trigonal ordered Ga0.5Al0.5As (P3m1, trigonal); PET-MAD-S 1.6 (machine-learned potential); elastic constant C44: 32.36 GPa; ν_VRH: 0.251; theoretical Vickers hardness (Hv, empirical model): 6.039 GPa; vL (polycrystal): 5.190 km/s; polycrystalline shear wave velocity: 2.991 km/s; Debye temperature from elastic constants: 348.2 K